DFT results

formula & method & Hirshfeld charge on the Pt in the first reactant [e] & C-H distance (reacting bond in the second reactant) [Å] & C-H Mayer bond order (reacting bond in the second reactant) & Hirshfeld charge on the C in the second reactant [e] \\
\hline
the gas-phase oxidative addition Pt(CH3)2(CO) + CH4 → PtH(CH3)3(CO) & ωB97X-D3(BJ) & 0.26 & 1.10 & 1.00 & -0.17 \\